Formula; Symmetry; System; Functional; Remark; Result
CdZn6O7; Imm2; -; DFT (LDA); -; cell volume per atom 11.8 Å³ per atom
Ge2Sc2Se2Te3; Cm; -; DFT-PBEsol; -; "crystal density 5.511 g/cm3; mean nearest-neighbour (NN) spacing 2.707 Å; unit cell dimension a 12.68 Å; b-axis lattice constant 5.680 Å; c 9.037 Å; cell angle beta (conventional cell) 134.1 °"
GeZrSi2O8; I-4m2; -; SevenNet-0 (machine-learned potential); without LO-TO splitting; highest phonon wavenumber at q = 0 (without LO–TO splitting) 1022 cm^-1
Fe5Si3; P63/mcm; under biaxial strain of -2% in the (0001) plane; CHGNet 0.3.0 (machine-learned potential); -; "strain energy 5.935 meV per atom; mean in-plane normal stress in the tension-positive convention -3.968 GPa"
Ag2TaNbS6; P4/m; under 6 GPa pressure; DFT-r2SCAN; -; density of states within about 0.2 eV of the Fermi energy 0.172 states/eV per atom
YYbAl2O6; P-3m1; -; DFT-r2SCAN; 4f levels left out; computed band-gap energy 4.42 eV
InP; -; under biaxial strain of +2% in the (001) plane; GFN1-xTB (tight binding); -; lowest q = 0 optical phonon frequency ν_opt (minus sign if imaginary) 322.1 cm^-1
VSnS4; P3m1; -; DFT-r2SCAN; -; largest local magnetic moment (spin contribution) 1.224 μ_B
BaSrZrNbO6; P4mm; -; DFT-PBE; -; "unit cell dimension a 4.148 Å; c 8.312 Å; crystal density 5.863 g/cm3; mean nearest-neighbour (NN) spacing 2.225 Å; minimum distance from Sr to its nearest neighbors 2.885 Å; longest Sr–X distance (X = first-shell neighbor) 2.934 Å"
Hf2V; P-3m1; -; PET-OMat-S (machine-learned potential); -; "GH 41.06 GPa; Young's modulus (Voigt–Reuss–Hill average) 109.6 GPa; elastic constant C11 160.2 GPa; elastic constant C12 72.16 GPa; elastic constant C13 86.25 GPa; elastic constant C33 189.8 GPa"
Co5Cu3; P-6m2; -; PET-OMat-S (machine-learned potential); without LO-TO splitting; highest phonon wavenumber at q = 0 (without LO–TO splitting) 266 cm^-1
MgCdZn2O4; P3m1; -; MACE-MPA-0 (machine-learned potential); -; cell volume per atom 13.4 Å³ per atom
LiV2O4; P2/m; -; DFT-r2SCAN; doubtful: it includes the strain energy of another functional's geometry; structural energy difference relative to the P21/m form 3.74 meV per atom
In2PSb; P3m1; -; DFT-PBE; -; heat of formation -0.12 eV atom⁻¹
SrCaVO4; I4mm; -; DFT (LDA); -; magnetic moment per atom 0.12 μ_B/atom
AgCuAl; P3m1; uniaxial [0001] strain of +2.4%; DFT-PBEsol; -; cell volume per atom 14.8 Å³ per atom